Relaxed structures from a DFT study of Cl on O's site in Cu2O (Pn-3m)

They can include metastable forms and reference structures, such as a clean host or a free molecule. Learned potentials proposed many of the starting structures, and made any amorphous part.

The perfect supercell (80 Cu and 40 O atoms), relaxed in r2SCAN:
120
Lattice="-8.494 4.247 8.494 8.494 -8.494 4.247 8.494 4.247 8.494" pbc="T T T"
Cu 0 0 0
Cu 2.124 0 2.124
O 3.185 -1.062 3.185
Cu 6.371 -6.371 4.247
Cu 4.247 -4.247 4.247
Cu 2.124 -2.124 4.247
Cu 0 0 4.247
Cu 4.247 0 4.247
Cu -2.124 2.124 4.247
Cu 2.124 2.124 4.247
O 5.309 -3.185 5.309
O -3.185 1.062 5.309
O 1.062 1.062 5.309
O 5.309 1.062 5.309
Cu 8.494 -6.371 6.371
Cu 6.371 -4.247 6.371
Cu 0 -2.124 6.371
Cu 4.247 -2.124 6.371
Cu 8.494 -2.124 6.371
Cu -2.124 0 6.371
Cu 2.124 0 6.371
Cu 6.371 0 6.371
Cu -4.247 2.124 6.371
Cu 0 2.124 6.371
Cu 4.247 2.124 6.371
O 7.432 -5.309 7.432
O -1.062 -1.062 7.432
O 3.185 -1.062 7.432
O 7.432 -1.062 7.432
O -5.309 3.185 7.432
O -1.062 3.185 7.432
O 3.185 3.185 7.432
O 7.432 3.185 7.432
Cu 4.247 -4.247 8.494
Cu 8.494 -4.247 8.494
Cu 2.124 -2.124 8.494
Cu 6.371 -2.124 8.494
Cu 10.618 -2.124 8.494
Cu 0 0 8.494
Cu 4.247 0 8.494
Cu 8.494 0 8.494
Cu -2.124 2.124 8.494
Cu 2.124 2.124 8.494
Cu 6.371 2.124 8.494
Cu -4.247 4.247 8.494
Cu 0 4.247 8.494
Cu 4.247 4.247 8.494
O 1.062 -3.185 9.556
O 5.309 -3.185 9.556
O 9.556 -3.185 9.556
O -3.185 1.062 9.556
O 1.062 1.062 9.556
O 5.309 1.062 9.556
O 9.556 1.062 9.556
Cu 2.124 -4.247 10.618
Cu 6.371 -4.247 10.618
Cu 10.618 -4.247 10.618
Cu 0 -2.124 10.618
Cu 4.247 -2.124 10.618
Cu 8.494 -2.124 10.618
Cu 12.741 -2.124 10.618
Cu -2.124 0 10.618
Cu 2.124 0 10.618
Cu 6.371 0 10.618
Cu 10.618 0 10.618
Cu -4.247 2.124 10.618
Cu 0 2.124 10.618
Cu 4.247 2.124 10.618
Cu 8.494 2.124 10.618
Cu -2.124 4.247 10.618
Cu 2.124 4.247 10.618
Cu 6.371 4.247 10.618
O -1.062 -1.062 11.679
O 3.185 -1.062 11.679
O 7.432 -1.062 11.679
O 11.679 -1.062 11.679
O -1.062 3.185 11.679
O 3.185 3.185 11.679
O 7.432 3.185 11.679
Cu 2.124 -2.124 12.741
Cu 6.371 -2.124 12.741
Cu 10.618 -2.124 12.741
Cu 0 0 12.741
Cu 4.247 0 12.741
Cu 8.494 0 12.741
Cu -2.124 2.124 12.741
Cu 2.124 2.124 12.741
Cu 6.371 2.124 12.741
Cu 0 4.247 12.741
Cu 4.247 4.247 12.741
Cu -2.124 6.371 12.741
Cu 2.124 6.371 12.741
O 1.062 -3.185 13.803
O 5.309 -3.185 13.803
O 9.556 -3.185 13.803
O 13.803 -3.185 13.803
O 1.062 1.062 13.803
O 5.309 1.062 13.803
O 9.556 1.062 13.803
O 1.062 5.309 13.803
Cu 4.247 -2.124 14.865
Cu 8.494 -2.124 14.865
Cu 12.741 -2.124 14.865
Cu 2.124 0 14.865
Cu 6.371 0 14.865
Cu 10.618 0 14.865
Cu 4.247 2.124 14.865
Cu 2.124 4.247 14.865
Cu 0 6.371 14.865
O 3.185 -1.062 15.926
O 7.432 -1.062 15.926
O 11.679 -1.062 15.926
O 3.185 3.185 15.926
Cu 4.247 0 16.988
Cu 8.494 0 16.988
Cu 6.371 2.124 16.988
Cu 4.247 4.247 16.988
Cu 2.124 6.371 16.988
O 5.309 1.062 18.05
Cu 6.371 0 19.112

A periodic cell (1 Cl, 80 Cu and 39 O atoms, net moment 1 μB), relaxed in HSE06:
120
Lattice="-8.494 4.247 8.494 8.494 -8.494 4.247 8.494 4.247 8.494" pbc="T T T"
Cu 2.076 -0.064 2.059
O 3.182 -1.033 3.188
Cu 6.424 -6.356 4.221
Cu 4.25 0.059 4.229
Cu 2.006 1.995 4.176
Cu 2.128 -2.056 4.307
Cu -0.084 -0.041 4.261
Cu 4.347 -4.139 4.424
O 0.958 1.032 5.33
O -3.185 1.104 5.289
O 5.295 1.176 5.267
O 5.458 -3.066 5.399
Cu 8.495 -6.495 6.265
Cu 4.237 2.229 6.333
Cu 6.47 -4.235 6.396
Cu 4.332 -2.014 6.392
Cu 8.471 -2.037 6.391
Cu -2.188 0.002 6.387
Cu 2.093 0.041 6.368
Cu 6.36 0.152 6.383
Cu -4.287 2.13 6.351
Cu -0.093 2.099 6.387
O 7.512 -5.389 7.377
O 7.391 -0.965 7.437
O 3.244 -0.935 7.4
O -1.169 3.136 7.446
O 3.133 3.23 7.401
O -1.263 -1.127 7.527
O -5.378 3.117 7.462
Cu 10.483 -2 8.378
Cu 6.394 -6.376 8.451
Cu 8.492 -4.26 8.453
Cu 4.278 -4.245 8.483
Cu 2.254 -2.052 8.461
Cu 6.365 -2.07 8.498
Cu -0.103 -0.068 8.518
Cu 4.294 0.059 8.531
Cu -2.207 2.057 8.522
Cu 2.106 2.108 8.453
Cu -4.26 4.173 8.469
Cu -0.052 4.178 8.468
Cu 8.499 -0.006 8.554
Cu 8.353 3.827 8.561
Cu 6.723 1.982 8.679
O 5.312 -3.151 9.55
O 1.248 -3.141 9.509
O 9.496 -3.133 9.5
O 1.067 0.992 9.491
O -3.272 0.972 9.572
O 5.36 1.05 9.638
O 9.582 0.985 9.676
Cu 6.373 4.199 10.535
Cu 2.161 -4.252 10.623
Cu 6.329 -4.252 10.611
Cu 10.535 -4.213 10.584
Cu 4.255 -2.107 10.649
Cu 8.491 -2.098 10.634
Cu 0.233 -2.017 10.636
Cu 12.336 -1.943 10.603
Cu -2.133 -0.011 10.646
Cu 2.132 -0.031 10.613
Cu -4.271 2.096 10.645
Cu 0.059 2.087 10.58
Cu -2.059 4.195 10.589
Cu 2.114 4.214 10.613
Cu 6.391 -0.016 10.715
Cu 4.265 2.107 10.653
Cu 8.491 2.07 10.693
Cu 10.62 0.045 10.856
Cu 14.877 -4.85 11.346
O 3.178 -1.073 11.734
O -0.993 -1.028 11.675
O 7.366 3.141 11.682
O -0.943 3.199 11.658
O 3.199 3.196 11.678
O 7.505 -1.031 11.766
O 11.683 -0.951 11.99
Cu 12.729 -4.225 12.681
Cu 2.07 -2.221 12.691
Cu 6.418 -2.148 12.739
Cu 0.016 0.059 12.745
Cu 2.112 2.162 12.74
Cu 4.242 4.295 12.721
Cu -0.052 4.398 12.747
Cu 4.215 0.01 12.801
Cu 8.533 0.061 12.845
Cu 6.306 2.121 12.793
Cu -2.015 2.193 12.754
Cu 10.595 -2.119 12.879
O 0.976 -3.361 13.658
O 5.372 -3.291 13.726
O 13.82 -3.19 13.73
O 9.513 -3.279 13.786
O 1.039 1.139 13.823
O 0.805 5.625 13.825
O 5.219 1.111 13.89
O 9.565 1.163 13.91
Cu 4.244 -2.274 14.745
Cu 2.022 -0.111 14.749
Cu 8.492 -2.15 14.818
Cu 12.783 -2.144 14.843
Cu 4.101 2.285 14.786
Cu 1.905 4.498 14.756
Cu 6.344 0.013 14.856
Cu 10.649 0.049 14.924
Cu 8.394 2.136 14.961
Cu -0.186 6.391 15.289
O 3.033 -1.319 15.724
O 2.969 3.396 15.746
O 11.727 -1.088 15.919
O 7.487 -1.026 15.85
Cu 3.774 0.009 16.733
Cu 5.752 2.277 16.82
Cu 6.384 -2.065 16.91
Cu 8.716 0.006 16.854
Cu 4.106 4.329 16.88
Cu 10.536 -2.005 17.003
Cu 2.05 6.331 17.042
O 4.198 1.592 17.48
Cl 6.764 0.822 18.258

A periodic cell (1 Cl, 80 Cu and 39 O atoms, charge -1), relaxed in HSE06:
120
Lattice="-8.494 4.247 8.494 8.494 -8.494 4.247 8.494 4.247 8.494" pbc="T T T"
Cu 2.182 0.095 2.028
O 3.231 -1.015 3.131
Cu 0.167 -0.091 3.671
Cu 2.093 -2.063 4.147
Cu 6.39 -6.445 4.324
Cu 4.289 -4.236 4.267
Cu 4.246 0.015 4.255
Cu 1.974 1.99 4.269
O 0.845 0.879 5.212
O 5.328 -3.19 5.364
O 5.26 1.063 5.374
O -3.376 1.257 5.466
Cu 8.541 -6.396 6.305
Cu 2.035 -0.01 6.286
Cu -0.102 2.027 6.29
Cu 6.37 -4.311 6.392
Cu 4.259 -2.07 6.362
Cu 6.362 0 6.391
Cu 4.236 2.161 6.434
Cu -2.278 0.114 6.476
Cu -4.39 2.333 6.504
O -1.144 -1.105 7.332
O 7.394 -5.439 7.424
O 7.459 -1.075 7.399
O 3.218 -0.928 7.365
O -1.044 3.184 7.387
O 7.467 3.214 7.431
O 3.223 3.262 7.504
O -5.431 3.389 7.557
Cu 4.237 -4.239 8.442
Cu 2.148 -2.008 8.4
Cu -0.091 -0.02 8.38
Cu 8.47 -4.361 8.455
Cu 6.395 -2.139 8.452
Cu 10.588 -2.141 8.488
Cu 8.514 -0.017 8.473
Cu 4.277 0.105 8.478
Cu -2.112 2.142 8.469
Cu 2.091 2.174 8.464
Cu 6.251 -6.322 8.577
Cu 6.439 2.183 8.575
Cu 4.333 4.246 8.606
O 0.939 1.101 9.421
O 9.56 -3.293 9.489
O 5.323 -3.193 9.507
O 1.086 -3.057 9.469
O 9.556 1.023 9.556
O -3.145 1.078 9.561
O 5.33 1.12 9.608
Cu 8.7 2.518 10.434
Cu 6.959 4.19 10.426
Cu 8.539 -2.181 10.534
Cu 4.291 -2.049 10.494
Cu 2.088 0.121 10.46
Cu 10.641 -4.266 10.616
Cu 6.377 -4.242 10.591
Cu 2.086 -4.095 10.616
Cu -0.019 -2.081 10.58
Cu 12.776 -2.131 10.614
Cu -2.13 -0.016 10.632
Cu 6.427 0.015 10.586
Cu 10.659 -0.002 10.591
Cu -0.059 2.134 10.568
Cu -4.196 2.154 10.608
Cu 4.181 2.157 10.642
Cu -2.112 4.28 10.624
Cu 2.095 4.262 10.597
O 3.257 -0.882 11.453
O 7.518 -1.078 11.597
O -1.111 -1.107 11.702
O 11.74 -1.035 11.666
O -1.085 3.176 11.684
O 3.107 3.231 11.716
Cu 2.224 -1.938 12.537
Cl 6.222 3.198 12.537
Cu 8.641 -0.062 12.638
Cu 0.094 -4.155 12.682
Cu 8.516 -4.248 12.682
Cu 6.436 -2.068 12.724
Cu 10.676 -2.113 12.703
Cu -0.021 -0.04 12.737
Cu 2.08 2.125 12.749
Cu -0.015 4.246 12.734
Cu 4.24 -4.102 12.802
Cu 4.145 -0.056 12.822
Cu -2.127 2.111 12.763
Cu -2.093 6.314 12.834
Cu 6.54 1.078 12.938
Cu 4.012 4.418 12.871
O 1.235 -2.987 13.623
O 9.58 -3.173 13.726
O 9.582 1.07 13.731
O 5.37 -3.078 13.834
O 1.069 1.001 13.797
O 1.039 5.345 13.767
O 13.936 -3.292 13.956
O 5.047 0.728 14.191
Cu 10.644 0.019 14.804
Cu 0.012 2.085 14.839
Cu 8.437 2.074 14.778
Cu 8.554 -2.169 14.869
Cu 12.816 -2.186 14.908
Cu 4.214 -2.141 14.944
Cu 2.08 -0.078 14.916
Cu 2.083 4.302 14.867
Cu -0.001 6.398 14.85
Cu 4.112 2.047 15.038
Cu 6.288 -0.212 15.13
O 11.688 -1.062 15.858
O 3.087 -1.157 16.037
O 7.544 -1.179 16.039
O 3.113 3.264 15.98
Cu 10.618 -2.096 16.951
Cu 8.558 0.017 16.994
Cu 6.341 2.103 16.957
Cu 4.237 4.294 17.01
Cu 2.082 6.416 17.027
Cu 4.181 -0.074 17.062
O 5.304 1.028 18.04
Cu 6.383 -0.001 19.115
